Simulation summary

| Formula | Symmetry | Theory | Mean separation ⟨d⟩ between vanadium and its 10 closest neighbors [Å] |
|---|---|---|---|
| Ti2VMoSi8 | C222 | r²SCAN | 2.616 |
| W2VMoSi8 | P-1 | PBEsol | 2.570 |